DFT results

Formula & Space group & Theory & Electrical resistivity at 300 K [μΩ·cm] \\
\hline
WNb & Pm-3m & DFT-r2SCAN & 4.7 \\